{"formula": "gas-phase dissociative electron attachment e⁻ + ZnMe(vinyl) → Zn(vinyl) + CH3⁻", "xc": "CCSD(T)//ωB97X-D3(BJ)", "remark": "not checked against measurements", "thermochemical threshold energy at 0 K [eV]": 3.21}